Calculated properties

## shorted FeCAP made of (111)-oriented Pca21 Hf0.5Zr0.5O2 and Ru(0001) electrodes, 6 cation planes thick, ordered alloy, hcp Ru strained to fit the film, abrupt single-domain model, polarization counted from cubic fluorite, with Sc in place of all the outermost cations and 1/2 O removed for each outermost cation at its top interface, polarized toward the top interface, planes counted from the interface that the polarization points away from
r2SCAN+rVV10 results
remark: not checked against measurements
out-of-plane polar cation-anion offset in cation plane 1: 0.16 Å
out-of-plane polar cation-anion offset in cation plane 2: 0.19 Å
out-of-plane polar cation-anion offset in cation plane 3: 0.18 Å
out-of-plane polar cation-anion offset in cation plane 4: 0.18 Å
out-of-plane polar cation-anion offset in cation plane 5: 0.18 Å

## shorted FeCAP made of (111)-oriented Pca21 ZrO2 and Ru(0001) electrodes, 6 cation planes thick, hcp Ru strained to fit the film, abrupt single-domain model, polarization counted from cubic fluorite, with 1/2 H added for each outermost cation at its top interface, polarized toward the top interface, planes counted from the interface that the polarization points away from
r2SCAN+rVV10 results
remark: not checked against measurements
out-of-plane polar cation-anion offset in cation plane 1: 0.16 Å
out-of-plane polar cation-anion offset in cation plane 2: 0.19 Å
out-of-plane polar cation-anion offset in cation plane 3: 0.18 Å
out-of-plane polar cation-anion offset in cation plane 4: 0.18 Å
out-of-plane polar cation-anion offset in cation plane 5: 0.18 Å
out-of-plane polar cation-anion offset in cation plane 6: 0.22 Å